Task: estimate the rev-vdW-DF2 result for SiClI3 adsorbate on the silicon-terminated (111) face of TiSi2 in the C54 structure.
Answer: shortest bond from adsorbate I to surface Ti 3.08 Å, Cl-Si bond length within the adsorbate 2.06 Å and longest Si-I bond length within the adsorbate 2.55 Å